DFT results

r²SCAN gives monoclinic BaCaIrH5 (C2/m) a net magnetic moment μ of 0.0 μ_B/atom.

PBE gives cubic Ni2FeGa (Fm-3m) a net magnetic moment μ of 0.8 μ_B/atom. Experiment gives Ni2FeGa (orthorhombic martensite) a saturation moment per atom of 0.792 μB (5 K).

r²SCAN predicts that trigonal cobalt dihydroxide (P-3m1) (remark: the magnetic order is undecided) has a net magnetic moment μ of 0.0 μ_B/atom.

r²SCAN predicts that cubic SrMgRhH6 (F-43m) has a net magnetic moment μ of 0.0 μ_B/atom.